DFT results

[r²SCAN+rVV10] NbOI2 monolayer (NbOI2 structure type), at +4% strain along the halogen-bridged axis with the other axis held, relaxed from a polar start (remark: not checked against measurements): 2D stress along the metal–O chain axis (sign convention: tension > 0) = 0.21 N/m, 2D stress along the halogen-bridging direction, tension positive = 2.55 N/m